Within r2SCAN ΔSCF on r2SCAN+rVV10 geometries, a C atom (in C7H11HfN; bonded to 3 H and N; one of 2 alike) of the adsorbed product of the step O-H* + O-Hf(C5H5)(NMe2)2* → (O)2Hf(C5H5)(NMe2)* + HNMe2 (earlier: HfCp(NMe2)3 binds at O-H and loses NMe2 as HNMe2) on hydroxylated m-ZrO2(-111) at a bridging OH coverage of 4.5 nm⁻² (coverage 0.75 per nm²) (remark: not checked against measurements; the product may have lower forms) is found to have a C 1s CLS (reference: C bonded to 3 H and 1 N in CpHf(NMe2)3 gas) of -0.54 eV, a C 1s core-electron binding-energy shift excluding final-state screening, relative to C coordinated by 3 H and N in gas-phase HfCp(NMe₂)₃ of 0.43 eV and a ΔBE_final(C 1s) (screening term, vs C bonded to 3 H and N in gas-phase HfCp(NMe2)3) of -0.97 eV.
the tetragonal (P42/nmc) phase of ZrO2 doped with Ba on 3.12% of cation sites, with 1.56% of the O sites vacant for charge compensation (clamped to the polar phase's (111) plane at -3% biaxial strain, in its own lowest orientation, one quasi-random Zr31BaO63 cell) was studied in r2SCAN+rVV10 (remark: this method missed its lab check; the tetragonal cell is distorted, and is tetragonal only on average), where its mean static relative permittivity at constant strain equals 38.8, its clamped out-of-plane static dielectric constant, with the fourfold axis tilted about 55° from the normal equals 53.5, its smallest principal component of the clamped static dielectric tensor equals 18.2, its middle eigenvalue of the static dielectric tensor at fixed strain equals 31.4 and its maximum principal value of the clamped static dielectric tensor (constant strain) equals 67.0.
Within r2SCAN-D4//PBE0-D3(BJ), the gas-phase reaction Sn(hmds)2 + H2O → Sn(hmds)(OH) + SiMe3(NHSiMe3) (hmds: bis(trimethylsilyl)amido) (remark: not checked against measurements) is found to have a ΔH_298K for the reaction of -37.9 kJ/mol.
A Zn atom (bonded to 4 O; 3.95 Å from the defect) at an O vacancy holding one H (charge +1; as H on metal; the missing O was bonded to 3 Ga; nearest metals Ga at 1.8 Å, Ga at 2.0 Å, Ga at 2.3 Å, Ga at 3.3 Å and Zn at 3.4 Å) in gallium zinc oxide (amorphous, 2 Ga per 1 Zn) was studied in LAK on r2SCAN geometries (remark: such values missed their lab check; a learned potential made the glass), where its ⁶⁷Zn quadrupole coupling constant (C_Q) equals -27.8 MHz.
A hydroxyl's O at interstitial H (charge +1) in amorphous InGaZnO4 was studied in r2SCAN with half a core hole (remark: such values missed their lab check; a learned potential made the glass; some sites aren't minima in HSE06; some sites include a lasting rearrangement of the glass), where its O K-edge absorption onset averaged over the 11 sites bonded to 1 In and 2 Zn (0.25 Mb threshold, 1 eV broadening, calibrated to the measured ZnO peak) equals 533.72 eV, its O K-edge XAS centroid (528–548 eV, 1 eV broadening, calibrated to the measured ZnO peak, averaged over 61 sites) equals 540.13 eV, its minimum over 61 sites of the intensity-weighted mean energy of the O K-edge absorption in the 528–548 eV range, with 1 eV broadening and calibration to the measured ZnO peak equals 539.52 eV, its centroid energy Ec of the O K-edge X-ray absorption spectrum (integration window 528–548 eV, 1 eV broadening, measured ZnO peak as energy calibrant, largest value for 61 sites) equals 540.71 eV, its 1σ(E_centroid) for O K-edge XAS over 61 sites equals 0.26 eV and its centre of gravity of the oxygen K-edge absorption spectrum in the range 528–548 eV (broadened by 1 eV, calibrated to the experimental ZnO peak), mean for the 4 sites with 1 Ga and 1 Zn nearest neighbours equals 540.08 eV.
Ni3Bi2S2 [C2/m] (r2SCAN structure, axes c < b < a) was studied in r2SCAN, where its mean Fermi velocity vF equals 6.20 ×10⁵ m/s.
Within PBE0-D3(BJ)//ωB97X-D3(BJ), the gas-phase reaction Si(CH3)3(OCH3) + cyclo[CH2SiH2CH2SiH2] → Si(CH3)3(CH2SiH2CH2SiH2OCH3) (second reactant: a molecular model of a carbosilane ring of two Si; surface modeled: a low-k organosilicate) (remark: not checked against measurements) is found to have an activation enthalpy ΔH‡ at 298 K for the singlet pathway from isolated reactants of 156.7 kJ/mol.
Within r2SCAN on r2SCAN+rVV10 geometries, a C atom (bonded to H and 2 C, and to 2 W of the surface; C-C 1.44 to 1.45 Å, C-surface W 2.56 to 2.57 Å) of intact adsorbed PhSH on bare W(110) surface (coverage 0.88 per nm²) (remark: at best metastable, as a reacted form is lower) is found to have a net Bader charge of the carbon atom in the ground state of -0.17 e, a C Bader charge (core-hole state, incl. hole charge) of -1.24 e and a Bader electron gain ΔN of the adsorbate in response to core ionization (overestimates the transferred charge) of 0.84.
Within rev-vdW-DF2, an ordered monolayer of the aminosilane C22H49NSi (O-H* + R-SiMe2(NMe2) → O-SiMe2R* + HNMe2, R = octadecyl) on α-cristobalite SiO2(101) surface with 4.9 single silanol groups per nm² (2.45 molecules per nm², 2 per cell) (remark: this kind of calculation missed its lab check; such changes were mostly too negative) is found to have a change in work function after coating, taken as the vacuum-level step with band bending neglected of -0.65 eV.
Within B2GP-PLYP-D3(BJ)//ωB97X-D3(BJ), the gas-phase dissociative ionization e⁻ + HfMeCl2 → HfMeCl⁺ + Cl + 2 e⁻ (remark: not checked against measurements) is found to have a thermochemical threshold at 0 K of 12.16 eV.
The reaction PH2(tBu) → PH(tBu)* + H* (opening one of the surface's Si-Si bonds; PH2(tBu) = (tert-butyl)phosphine) on H–Si(110) (every top-layer Si singly H-terminated) (1.25 nm² cell, gas at 10 Pa) was studied in transition-state theory on ωB97M-V//r2SCAN+rVV10 (remark: r2SCAN+rVV10 missed its lab check on sticking probabilities; the product can fall back, so it assumes a further step that takes 1 s), where its lg(r_net / s⁻¹) per site, competing pathways excluded, T = 150 °C equals -18.4, its lg(r_net / s⁻¹) per site, competing pathways excluded, T = 250 °C equals -15.0, its lg(r_net / s⁻¹) per site, competing pathways excluded, T = 350 °C equals -13.5 and its lg(r_net / s⁻¹) per site, competing pathways excluded, T = 450 °C equals -13.4.
Within harmonic transition-state theory on rev-vdW-DF2, Si2* → 2 Si* on Al/Co-terminated CoAl(110) (remark: this method missed its lab check on barriers) is found to have a log10 of the rate constant of the forward reaction in s⁻¹ at 200 °C of 7.7, a log10 of the rate constant of the forward reaction in s⁻¹ at 300 °C of 8.6, a log10 of the rate constant of the forward reaction in s⁻¹ at 400 °C of 9.2 and a log10 of the reverse rate constant in s⁻¹ at 300 °C, per site at unit coverages of 7.4.
Within r2SCAN on r2SCAN+rVV10 geometries, an S atom (bonded to 2 C, and to Hf of the surface) of intact adsorbed thiophene on hydroxylated monoclinic HfO2(-111), with 2.3 terminal OH and 2.3 bridging OH per nm² (coverage 0.76 per nm²) is found to have a net Bader charge of the sulfur atom in the ground state of 0.15 e, a S Bader charge (core-hole state, incl. hole charge) of -0.03 e and a Bader electron gain ΔN of the adsorbate in response to core ionization (overestimates the transferred charge) of 0.15.
Within RPBE, NH2 on θ-TaN(0001) with a full NH layer in place of the next N layer (coverage 1.12 per nm², reacted: NH3 (with H from the surface, unbound)) (remark: not checked against measurements; an idealized termination; other products may be lower) is found to have a reactive adsorption energy from the gas (negative if exothermic) of -1.72 eV.
Within a collision-limit estimate on r2SCAN-D4//PBE0-D3(BJ) with Lindemann falloff, the gas-phase reaction Al(CH3CH(CH2)CH3)2(hfac) → Al(CH3CH(CH2)CH3)(CH3CHCH2)(hfac) + CH3 (hfac: hexafluoroacetylacetonate) (remark: not checked against measurements) is found to have a common logarithm of an upper bound to k in s⁻¹ at 300 °C, N2 bath gas at 100 Pa of -2.2.
F_i defect in amorphous In-Ga-Zn oxide, cation ratio In:Ga:Zn = 10:1:1 (at a site where it rests at charge -1 as a fluoride ion, with F bonded to In at 2.24 Å, Zn at 2.42 Å, In at 2.50 Å, In at 2.64 Å, Fermi level at the conduction band minimum, against ½F2) was studied in r2SCAN (remark: a learned potential made the glass; not checked against measurements; one site in one model), where its energy of formation for charge state -1 equals -3.19 eV.
The point defect Si_{i} in α-GeTe [No. 160] was studied in r2SCAN+rVV10 with HSE06 band edges (remark: a lower state may be missing; spin-orbit coupling matters here, and is left out; this method missed its lab check), where its transition level ε(-1/-2) measured from the VBM equals 0.37 eV and its transition level ε(-1/-2) measured down from the CBM equals 0.35 eV.
Within r2SCAN, an In atom (bonded to 5 O; 3.76 Å from the defect) at an O vacancy (charge +2; the missing O was bonded to 1 In and 2 Ga; nearest metals Ga at 1.9 Å, In at 2.5 Å, Ga at 2.7 Å, In at 3.4 Å and Ga at 3.5 Å) in indium gallium oxide (amorphous, 1 In per 1 Ga) (remark: not checked against measurements; a learned potential made the glass; includes a lasting rearrangement of the glass; without the cell's charged background, about 0.2 eV higher per unit of positive charge; with the core hole its sign may differ) is found to have an In 1s BE shift (initial state only) vs. mean In BE of the defect-free film of 0.04 eV and an In 1s binding energy shift in the initial-state approximation, relative to the same atom without the defect of -0.29 eV.
Within optB86b-vdW on r2SCAN geometries, interstitial Ru in NbB2 [P6/mmm] (remark: not checked against measurements; it pushes an atom of B off its site) is found to have a Ru defect formation energy (reference: elemental bulk Ru) of 6.61 eV.
A C atom (bonded to 3 H and Al, and to Ru of the surface) of intact adsorbed AlMe3 on Ru(0001) with one hcp-bound O atom per four top-layer Ru atoms (2×2 periodicity) (coverage 0.99 per nm²) was studied in r2SCAN+rVV10 (remark: partly dissociated, with a bond stretched by over 18%; at best metastable, as a reacted form is lower), where its minimum C–H bond length equals 1.09 angstrom, its longest C–H bond length equals 1.11 angstrom, its bond distance R(C–Al) equals 2.14 angstrom, its C(adsorbate)-Ru(surface) bond distance equals 2.29 angstrom and its height h above the top non-H atom of the adsorbate-free slab equals 1.1 angstrom.
Re on Zr's site in free-standing monolayer ZrNCl (β) was studied in HSE06 (remark: such sites, shapes and spins missed their lab check), where its net spin polarization N_↑ − N_↓ in the 0 charge state equals 1 Bohr magnetons, its dNN(Re–N), q = -1 equals 2.14 angstrom, its Bader charge of Re for the defect in charge state -1 equals 1.56 e, its net spin polarization N_↑ − N_↓ in the -2 charge state equals 3 Bohr magnetons, its dNN(Re–N), q = -2 equals 1.99 angstrom and its Bader charge of Re for the defect in charge state -2 equals 1.21 e.
The point defect Na_{Si} in 4H-SiC (on the 2a site with 4 C neighbours at a mean 1.88 Å, in the growth that favours it most, with chemical potentials relative to the elements of 0 eV for Na and -0.59 eV for Si) was studied in r2SCAN with HSE06 band edges (remark: not converged with the cell's size; an unsure finite-size correction; not checked against measurements), where its defect formation energy of the -3 charge state for EF at the valence band edge equals 12.31 eV.
Within ωB97X-D3(BJ), gaseous YF2 (name: yttrium difluoride) is found to have an energy of zero-point vibrations of 0.082 eV.
Within r2SCAN, Al diffusion in the Cu bulk (remark: this method missed its lab check) is found to have an activation enthalpy of diffusion, including any defect formation enthalpy of 1.88 eV.